Calculated properties

At the transition-state theory on optB88-vdW//r2SCAN+rVV10 level, the reaction MoO2Cl2 → MoO2Cl* + Cl* at a full inhibitor layer of aniline (bound by aniline → C6H6N* + ½ H2; 1.9 per nm²), less one molecule per cell, on clean Ru(0001) (in-plane cell area 1.57 nm², pressure of the gas 10 Pa) (remark: not checked against measurements; an upper limit; with estimated vibrations) shows a common logarithm of the net per-site reaction rate in s⁻¹ at 250 °C, competition from other reactions ignored of 4.2, a common logarithm of the net per-site reaction rate in s⁻¹ at 400 °C, competition from other reactions ignored of 4.2 and a common logarithm of the net per-site reaction rate in s⁻¹ at 550 °C, competition from other reactions ignored of 4.1.
At the transition-state theory on rev-vdW-DF2//r2SCAN+rVV10 level, the reaction O-H* + HfCp(NMe2)3 → O-Hf(C5H5)(NMe2)2* + HNMe2 (HfCp(NMe2)3 = (cyclopentadienyl)tris(dimethylamido)hafnium) at a full inhibitor layer of trimethoxy(propyl)silane (bound by Si(nPr)(OMe)3 + H* → SiC5H13O2* + CH4O; 2.5 per nm²), less one molecule per cell, on amorphous HfO2 with 6.7 OH per nm² (1.19 nm² cell, gas at 10 Pa) (remark: not checked against measurements; one patch of a glass that a learned potential made; with estimated vibrations) shows a common logarithm of the net per-site reaction rate in s⁻¹ at 150 °C, competition from other reactions ignored of -14.4, a common logarithm of the net per-site reaction rate in s⁻¹ at 250 °C, competition from other reactions ignored of -12.7 and a common logarithm of the net per-site reaction rate in s⁻¹ at 350 °C, competition from other reactions ignored of -11.5.
According to transition-state theory on ωB97M-V//r2SCAN+rVV10, the reaction O-H* + Ru(chd)(CO)3 → O-Ru(CO)3(chd·H)* (Ru(chd)(CO)3 = tricarbonyl(1,3-cyclohexadiene)ruthenium) on methylated amorphous SiO2 (a model of SiOCH), with 2.8 Si-CH3 and 1.4 OH per nm² (1.45 nm² cell, gas at 10 Pa) (remark: r2SCAN+rVV10 missed its lab check on sticking probabilities; one patch of a glass that a learned potential made; the product can fall back, so it assumes a further step that takes 1 s; the slab may have a lower form) has a common logarithm of the net per-site reaction rate in s⁻¹ at 150 °C, competition from other reactions ignored of -11.3, a common logarithm of the net per-site reaction rate in s⁻¹ at 250 °C, competition from other reactions ignored of -12.1, a common logarithm of the net per-site reaction rate in s⁻¹ at 350 °C, competition from other reactions ignored of -12.7 and a common logarithm of the net per-site reaction rate in s⁻¹ at 450 °C, competition from other reactions ignored of -13.1.
According to transition-state theory on optB88-vdW//r2SCAN+rVV10, the reaction N-H* + Ru(tmm)(CO)3 → N-Ru(CO)3(tmm·H)* (Ru(tmm)(CO)3 = tricarbonyl(trimethylenemethane)ruthenium) at a full inhibitor layer of 1,2,4-triazole (bound by triazole + NH2* → C2H2N3* + NH3; 3.4 per nm²), less one molecule per cell, on amorphous Si3N4 with 4.3×10¹⁴ cm⁻² NH2 and 4.3×10¹⁴ cm⁻² NH (in-plane cell area 1.16 nm², pressure of the gas 10 Pa) (remark: not checked against measurements; its edge-sharing tetrahedra may be unusually reactive; one patch of a glass that a learned potential made; the product can fall back, so it assumes a further step that takes 1 s; the slab has a lower form; with estimated vibrations) has a common logarithm of the net per-site reaction rate in s⁻¹ at 150 °C, competition from other reactions ignored of -15.0, a common logarithm of the net per-site reaction rate in s⁻¹ at 250 °C, competition from other reactions ignored of -14.7 and a common logarithm of the net per-site reaction rate in s⁻¹ at 350 °C, competition from other reactions ignored of -14.5.
According to transition-state theory on optB88-vdW//r2SCAN+rVV10, the reaction HfCl4 → HfCl3* + Cl* at a full inhibitor layer of diethyl disulfide (bound by Et2S2 → 2 C2H5S*; 2.7 per nm²) on bare W(110) (1.48 nm² cell, gas at 10 Pa) (remark: not checked against measurements; from a constrained structure, not a true saddle; the inhibitors move aside, over an unknown barrier; the product can fall back, so it assumes a further step that takes 1 s; the top may be a constrained point on the way into the layer; with estimated vibrations) has a common logarithm of the net per-site reaction rate in s⁻¹ at 150 °C, competition from other reactions ignored of -9.6, a common logarithm of the net per-site reaction rate in s⁻¹ at 250 °C, competition from other reactions ignored of -10.4 and a common logarithm of the net per-site reaction rate in s⁻¹ at 350 °C, competition from other reactions ignored of -11.0.
At the transition-state theory on optB88-vdW//r2SCAN+rVV10 level, the reaction Ru(EtCp)2 → C14H17Ru* + H* (by C-H scission; Ru(EtCp)2 = bis(ethylcyclopentadienyl)ruthenium) at a full inhibitor layer of butanal (bound by butanal → C4H7O* + ½ H2; 5.9 per nm²), less one molecule per cell, on clean Mo(110) (in-plane cell area 1.54 nm², pressure of the gas 10 Pa) (remark: not checked against measurements; assumes that the H is carried off; with estimated vibrations) shows a common logarithm of the net per-site reaction rate in s⁻¹ at 150 °C, competition from other reactions ignored of -12.3, a common logarithm of the net per-site reaction rate in s⁻¹ at 250 °C, competition from other reactions ignored of -10.3 and a common logarithm of the net per-site reaction rate in s⁻¹ at 350 °C, competition from other reactions ignored of -8.8.
According to transition-state theory on r2SCAN+rVV10, the reaction O-H* + MoOF4 → O-MoF4(OH)* on OH-terminated amorphous Ta2O5 (4.7 OH nm⁻²) (in-plane cell area 1.27 nm², pressure of the gas 10 Pa) (remark: this method missed its lab check on sticking probabilities; a lower path may exist; a proton moves first, over the path's highest saddle; includes a surface proton's move; one patch of a glass that a learned potential made; other bonds change too; the product can fall back, so it assumes a further step that takes 1 s; the slab has a lower form) has a common logarithm of the net per-site reaction rate in s⁻¹ at 150 °C, competition from other reactions ignored of -2.2, a common logarithm of the net per-site reaction rate in s⁻¹ at 250 °C, competition from other reactions ignored of -1.7, a common logarithm of the net per-site reaction rate in s⁻¹ at 350 °C, competition from other reactions ignored of -1.8 and a common logarithm of the net per-site reaction rate in s⁻¹ at 450 °C, competition from other reactions ignored of -3.3.
At the transition-state theory on r2SCAN+rVV10 level, the reaction O-H* + MoCl5 → O-MoCl4* + HCl at a full inhibitor layer of butyltrihydroxysilane (bound by Si(nBu)(OH)3 + OH* → SiC4H11O3* + H2O; 3.6 per nm²), less one molecule per cell, on OH-terminated amorphous Al2O3 (7.2 OH nm⁻²) (in-plane cell area 1.11 nm², pressure of the gas 10 Pa) (remark: not checked against measurements; a product has no bond to the surface, and might desorb; an unconfirmed saddle; one patch of a glass that a learned potential made; the reference layer relaxed to a lower form; the separated products may be too high; the slab has a lower form; with estimated vibrations) shows a common logarithm of the net per-site reaction rate in s⁻¹ at 250 °C, competition from other reactions ignored of 4.1, a common logarithm of the net per-site reaction rate in s⁻¹ at 400 °C, competition from other reactions ignored of 4.1 and a common logarithm of the net per-site reaction rate in s⁻¹ at 550 °C, competition from other reactions ignored of 4.0.
At the transition-state theory on optB88-vdW//r2SCAN+rVV10 level, the reaction Si(nPr)(OMe)3 → Si(nPr)(OMe)2* + OMe* (Si(nPr)(OMe)3 = trimethoxy(propyl)silane) on clean (100)-oriented TiN surface (in-plane cell area 1.16 nm², pressure of the gas 10 Pa) (remark: r2SCAN+rVV10 missed its lab check on sticking probabilities; crowded by its periodic images; the product can fall back, so it assumes a further step that takes 1 s) shows a common logarithm of the net per-site reaction rate in s⁻¹ at 150 °C, competition from other reactions ignored of -0.9, a common logarithm of the net per-site reaction rate in s⁻¹ at 250 °C, competition from other reactions ignored of -0.4, a common logarithm of the net per-site reaction rate in s⁻¹ at 350 °C, competition from other reactions ignored of -1.7 and a common logarithm of the net per-site reaction rate in s⁻¹ at 450 °C, competition from other reactions ignored of -3.7.
At the transition-state theory on optB88-vdW//r2SCAN+rVV10 level, the reaction Hf(NMe2)4 → Hf(NMe2)3* + NMe2* (Hf(NMe2)4 = tetrakis(dimethylamido)hafnium) at a full inhibitor layer of butanethiol (bound by BuSH → C4H9S* + ½ H2; 5.6 per nm²) on bare Cu(110) (1.08 nm² cell, gas at 10 Pa) (remark: not checked against measurements; a surface atom is drawn up, over an unknown barrier; from a constrained structure, not a true saddle; the final products' energy is unknown; the inhibitors move aside, over an unknown barrier; with estimated vibrations) shows a common logarithm of the net per-site reaction rate in s⁻¹ at 150 °C, competition from other reactions ignored of -47.0, a common logarithm of the net per-site reaction rate in s⁻¹ at 250 °C, competition from other reactions ignored of -39.1 and a common logarithm of the net per-site reaction rate in s⁻¹ at 350 °C, competition from other reactions ignored of -33.6.